First-principles data

| Formula | System | Method | Remark | Quadrupole coupling C_Q of ¹⁷O [MHz] |
|---|---|---|---|---|
| amorphous InGaZnO4 | O atom (bonded to 2 In and 1 Ga; 2.78 Å from the defect) at interstitial H (charge -1; as H on metal; nearest metals Ga at 1.6 Å, In at 2.1 Å, In at 2.7 Å, Zn at 3.3 Å and In at 3.4 Å) | HSE06 on r²SCAN geometries | such values missed their lab check; a learned potential made the glass; usually not the lowest form at this charge | 4.57 |